Nb$_{2}$Sn (I4/mmm)
functional: r2SCAN meta-GGA
θ$_{D}$ from the mean sound velocity: 382.8 K

NiAg$_{4}$ (Immm), using the AuAg$_{4}$ cell parameters
functional: r2SCAN meta-GGA
θ$_{D}$ from the mean sound velocity: 185.8 K

MgPb$_{3}$S$_{3}$Se (R3m)
functional: DFT (PBEsol)
θ$_{D}$ from the mean sound velocity: 239.6 K

PbSiGe$_{2}$ (Pmm2), using the SnSiGe$_{2}$ cell parameters
functional: r2SCAN meta-GGA
θ$_{D}$ from the mean sound velocity: 280.1 K

Ti$_{6}$Bi$_{2}$O (C2/m)
functional: DFT (PBEsol)
θ$_{D}$ from the mean sound velocity: 286.2 K

Cu$_{2}$CaSiSSe$_{3}$ (Cm)
functional: DFT (PBEsol)
θ$_{D}$ from the mean sound velocity: 217.2 K
directionally averaged hole effective mass (harmonic mean): 0.649 m₀

Ga$_{2}$Al$_{2}$NP$_{3}$ (Cm)
functional: PET-OMat-S (machine-learned potential)
θ$_{D}$ from the mean sound velocity: 497.9 K

RbNa$_{2}$Bi (Pmmn)
functional: DFT (PBEsol)
θ$_{D}$ from the mean sound velocity: 130.9 K

MnAlSi (Pnma)
functional: DFT (PBEsol)
θ$_{D}$ from the mean sound velocity: 765.2 K

BiSbO$_{4}$ (I4$_{1}$/amd)
functional: r2SCAN meta-GGA
θ$_{D}$ from the mean sound velocity: 309.0 K

Ag$_{2}$ZnSiSSe$_{3}$ (Cm)
functional: DFT (PBEsol)
θ$_{D}$ from the mean sound velocity: 224.4 K

MgNiGa (I4mm)
functional: r2SCAN meta-GGA
θ$_{D}$ from the mean sound velocity: 391.8 K